DFT results

An H atom (neighbours Ga at 1.62 Å (which has 2 O), In at 2.06 Å (5 O); nearest O at 2.36 and 2.48 Å) at an O vacancy with one H 2.8 Å away (charge 0; as H on metal; the missing O was bonded to 2 In and 1 Ga; the metals nearest to the vacant site are Ga at 1.8 Å, Ga at 2.3 Å, In at 2.4 Å, Zn at 2.5 Å and In at 2.9 Å) in amorphous In-Ga-Zn oxide (In:Ga:Zn = 4:2:3) was studied in HSE06 on r2SCAN geometries (remark: a learned potential made the glass; it may ionize in a larger cell; this form is never the stable one in HSE06), where its s-channel spin population in the atom's projector augmented-wave sphere equals 0.038 electrons.

An O atom (neighbours Zn at 1.85 Å (which has 4 O), Ga at 2.07 Å (4 O), In at 2.12 Å (5 O), In at 2.13 Å (6 O); 2.95 Å from the defect) at an O vacancy (charge +1; the missing O was bonded to 3 Ga; nearest metals Ga at 1.8 Å, Ga at 2.1 Å, Ga at 3.0 Å, Zn at 3.1 Å and Ga at 3.5 Å) in amorphous In-Ga-Zn oxide (In:Ga:Zn = 1:4:1) was studied in LAK on r2SCAN geometries (remark: a learned potential made the glass; this form is never the stable one in HSE06), where its s-channel spin population in the atom's projector augmented-wave sphere equals 0.007 electrons and its p-projected spin density integrated over the atomic PAW sphere equals 0.034 electrons.

An H atom (neighbours Ga at 1.58 Å (which has 3 O), Ga at 1.77 Å (4 O); nearest O at 2.30 and 2.46 Å) at an O vacancy with two H 3.8 and 4.0 Å away (charge +1; as unbonded H and H on metal; the missing O was bonded to 3 Ga; the metals nearest to the vacant site are Ga at 1.7 Å, Ga at 2.1 Å, Ga at 2.5 Å, Ga at 3.0 Å and Ga at 3.4 Å) in amorphous Ga-Zn oxide (Ga:Zn = 5:1) was studied in r²SCAN (remark: a learned potential made the glass; this form is never the stable one in HSE06), where its s-channel spin population in the atom's projector augmented-wave sphere equals 0.001 electrons.

An In atom (neighbours O at 2.04, 2.07, 2.13 and 2.15 Å; nearest metal Zn at 3.14 Å; 2.51 Å from the defect) at an O vacancy with one H 4.2 Å away (charge 0; as H on metal; the missing O was bonded to 1 In and 2 Ga; the metals nearest to the vacant site are In at 1.9 Å, Zn at 2.0 Å, In at 2.4 Å, In at 2.5 Å and Ga at 3.4 Å) in amorphous In-Ga-Zn oxide (In:Ga:Zn = 4:1:1) was studied in r²SCAN (remark: a learned potential made the glass; the structure isn't a minimum in HSE06; this form is never the stable one in HSE06), where its s-channel spin population in the atom's projector augmented-wave sphere equals -0.001 electrons, its p-projected spin density integrated over the atomic PAW sphere equals 0.000 electrons and its net spin of d character in the atom's projector augmented-wave sphere equals 0.004 electrons.

A Ga atom (neighbours O at 1.87, 1.89 and 1.94 Å; nearest metal Ga at 3.00 Å; 1.69 Å from the defect) with the most spin in its sphere at an O vacancy with one H 2.1 Å away (charge 0; as H on metal; the missing O was bonded to 3 Ga; the metals nearest to the vacant site are Ga at 1.7 Å, Ga at 2.2 Å, Ga at 2.4 Å, Ga at 3.2 Å and Ga at 3.4 Å) in amorphous In-Ga oxide (In:Ga = 1:5) was studied in r²SCAN (remark: a learned potential made the glass; this form is never the stable one in HSE06), where its s-channel spin population in the atom's projector augmented-wave sphere equals 0.197 electrons, its p-projected spin density integrated over the atomic PAW sphere equals 0.130 electrons and its net spin of d character in the atom's projector augmented-wave sphere equals 0.001 electrons.

An O atom (neighbours Ga at 2.01 Å (which has 4 O), In at 2.08 Å (3 O), In at 2.16 Å (5 O), In at 2.16 Å (5 O); 4.01 Å from the defect) at an O vacancy holding one H (charge 0; as H on metal; the missing O was bonded to 2 In, 1 Ga and 1 Zn; nearest metals Ga at 1.8 Å, In at 2.0 Å, In at 2.5 Å, Zn at 2.6 Å and In at 3.2 Å) in InGaZnO4 in a low-density amorphous state at 5.53 g/cm³ was studied in LAK on r2SCAN geometries (remark: a learned potential made the glass; this form is never the stable one in HSE06), where its s-channel spin population in the atom's projector augmented-wave sphere equals 0.007 electrons and its p-projected spin density integrated over the atomic PAW sphere equals 0.073 electrons.

An In atom (neighbours O at 2.09, 2.14, 2.15, 2.18, 2.41 and 2.48 Å; nearest metal Ga at 3.06 Å; 5.03 Å from the defect) at an O vacancy holding one H (charge 0; as H on metal; the missing O was bonded to 1 In, 1 Ga and 1 Zn; nearest metals Ga at 1.9 Å, Zn at 2.0 Å, In at 2.1 Å, In at 3.2 Å and In at 3.2 Å) in amorphous In-Ga-Zn oxide (In:Ga:Zn = 2:3:1) was studied in HSE06 on r2SCAN geometries (remark: a learned potential made the glass; it may ionize in a larger cell; this form is never the stable one in HSE06), where its s-channel spin population in the atom's projector augmented-wave sphere equals 0.002 electrons, its p-projected spin density integrated over the atomic PAW sphere equals 0.000 electrons and its net spin of d character in the atom's projector augmented-wave sphere equals 0.000 electrons.

A Zn atom (neighbours O at 1.87, 1.95, 1.97 and 2.04 Å; nearest metal Ga at 2.95 Å; 4.42 Å from the defect) at an O vacancy holding one H (charge 0; as H on metal; the missing O was bonded to 3 Ga; nearest metals Ga at 1.7 Å, Ga at 2.0 Å, Ga at 2.0 Å, Zn at 3.5 Å and Ga at 3.5 Å) in amorphous Ga-Zn oxide (Ga:Zn = 2:1) was studied in LAK on r2SCAN geometries (remark: a learned potential made the glass; this form is never the stable one in HSE06), where its s-channel spin population in the atom's projector augmented-wave sphere equals 0.004 electrons, its p-projected spin density integrated over the atomic PAW sphere equals 0.003 electrons and its net spin of d character in the atom's projector augmented-wave sphere equals 0.001 electrons.

An O atom (neighbours In at 2.14 Å (which has 4 O), In at 2.21 Å (3 O), In at 2.23 Å (5 O), In at 2.28 Å (6 O); 3.11 Å from the defect) at an O vacancy with one H 2.2 Å away (charge 0; as H on metal; the missing O was bonded to 2 In and 1 Ga; the metals nearest to the vacant site are In at 1.7 Å, Ga at 1.9 Å, In at 2.9 Å, Zn at 3.2 Å and In at 3.4 Å) in amorphous In-Ga-Zn oxide (In:Ga:Zn = 3:1:1) was studied in HSE06 on r2SCAN geometries (remark: a learned potential made the glass; it may ionize in a larger cell; this form is never the stable one in HSE06), where its s-channel spin population in the atom's projector augmented-wave sphere equals 0.005 electrons and its p-projected spin density integrated over the atomic PAW sphere equals 0.022 electrons.

Within LAK on r2SCAN geometries, a Ga atom (neighbours O at 1.85, 1.88 and 1.93 Å; nearest metal Ga at 3.09 Å; 1.75 Å from the defect) with the most spin in its sphere at an O vacancy holding one H (charge 0; as H on metal; the missing O was bonded to 1 In, 2 Ga and 1 Zn; nearest metals Ga at 1.8 Å, In at 1.9 Å, Zn at 2.6 Å, Ga at 2.6 Å and In at 3.6 Å) in amorphous mixed oxide of indium, gallium and zinc in the atomic proportions 1:2:1 (remark: a learned potential made the glass; this form is never the stable one in HSE06) is found to have a s-channel spin population in the atom's projector augmented-wave sphere of 0.090 electrons, a p-projected spin density integrated over the atomic PAW sphere of 0.088 electrons and a net spin of d character in the atom's projector augmented-wave sphere of 0.006 electrons.

An H atom (neighbours Ga at 1.63 Å (which has 5 O), Ga at 1.65 Å (4 O); nearest O at 2.40 and 2.43 Å) at an O vacancy holding one H (charge 0; as H on metal; the missing O was bonded to 3 Ga; nearest metals Ga at 1.5 Å, Ga at 2.0 Å, Ga at 3.0 Å, Ga at 3.2 Å and Ga at 3.3 Å) in amorphous form of Ga2O3 was studied in HSE06 on r2SCAN geometries (remark: a learned potential made the glass; this form is never the stable one in HSE06), where its s-channel spin population in the atom's projector augmented-wave sphere equals 0.000 electrons.

Within LAK on r2SCAN geometries, an H atom (neighbours Zn at 1.63 Å (which has 2 O), Ga at 1.77 Å (4 O); nearest O at 2.38 and 2.54 Å) at an O vacancy with one H 2.1 Å away (charge 0; as H on metal; the missing O was bonded to 1 In, 1 Ga and 2 Zn; the metals nearest to the vacant site are Zn at 1.6 Å, Zn at 1.9 Å, In at 2.2 Å, Ga at 3.0 Å and Ga at 3.5 Å) in amorphous In-Ga-Zn oxide (In:Ga:Zn = 1:1:2) (remark: a learned potential made the glass; it may ionize in a larger cell; this form is never the stable one in HSE06) is found to have a s-channel spin population in the atom's projector augmented-wave sphere of 0.021 electrons.

An In atom (neighbours O at 2.02, 2.05, 2.10 and 2.13 Å; H at 2.25 Å; nearest metal Zn at 2.97 Å; 2.25 Å from the defect) at an O vacancy with one H 2.5 Å away (charge 0; as H on metal; the missing O was bonded to 3 In and 1 Zn; the metals nearest to the vacant site are In at 2.0 Å, In at 2.4 Å, In at 2.5 Å, In at 2.5 Å and Zn at 3.7 Å) in a-In-Zn-O (cation ratio In:Zn = 5:1) was studied in HSE06 on r2SCAN geometries (remark: a learned potential made the glass; it may ionize in a larger cell; this form is never the stable one in HSE06), where its s-channel spin population in the atom's projector augmented-wave sphere equals 0.002 electrons, its p-projected spin density integrated over the atomic PAW sphere equals 0.003 electrons and its net spin of d character in the atom's projector augmented-wave sphere equals 0.003 electrons.

Within HSE06 on r2SCAN geometries, a Zn atom (neighbours O at 1.95, 1.97, 2.06 and 2.16 Å; nearest metal Zn at 2.55 Å; 3.5 Å from the defect) at an O vacancy holding one H (charge 0; as H on metal; the missing O was bonded to 1 In and 3 Zn; nearest metals Zn at 1.7 Å, Zn at 2.0 Å, Zn at 2.2 Å, In at 2.7 Å and Zn at 3.2 Å) in a-In-Zn-O (cation ratio In:Zn = 1:5) (remark: a learned potential made the glass) is found to have a s-channel spin population in the atom's projector augmented-wave sphere of 0.007 electrons, a p-projected spin density integrated over the atomic PAW sphere of 0.011 electrons and a net spin of d character in the atom's projector augmented-wave sphere of 0.015 electrons.

Within LAK on r2SCAN geometries, an O atom (neighbours Ga at 1.86 Å (which has 4 O), Zn at 1.99 Å (4 O), Zn at 1.99 Å (2 O), Zn at 2.14 Å (5 O); 3.02 Å from the defect) at an O vacancy holding one H (charge 0; as H on metal; the missing O was bonded to 2 Ga and 1 Zn; nearest metals Ga at 1.7 Å, Zn at 2.0 Å, Ga at 2.9 Å, Zn at 3.0 Å and Zn at 3.3 Å) in a-Ga-Zn-O (cation ratio Ga:Zn = 1:5) (remark: a learned potential made the glass; it may ionize in a larger cell; this form is never the stable one in HSE06) is found to have a s-channel spin population in the atom's projector augmented-wave sphere of 0.007 electrons and a p-projected spin density integrated over the atomic PAW sphere of 0.036 electrons.

An O atom (neighbours Zn at 1.95 Å (which has 4 O), Zn at 1.95 Å (4 O), Zn at 1.98 Å (3 O), Zn at 2.03 Å (4 O); 2.63 Å from the defect) at an O vacancy (charge +1; the missing O was bonded to 4 Zn; nearest metals Zn at 1.8 Å, Zn at 2.1 Å, Zn at 3.1 Å, Zn at 3.2 Å and In at 3.4 Å) in amorphous In-Ga-Zn oxide (In:Ga:Zn = 1:1:4) was studied in r²SCAN (remark: a learned potential made the glass; it may ionize in a larger cell; this form is never the stable one in HSE06), where its s-channel spin population in the atom's projector augmented-wave sphere equals 0.008 electrons and its p-projected spin density integrated over the atomic PAW sphere equals 0.052 electrons.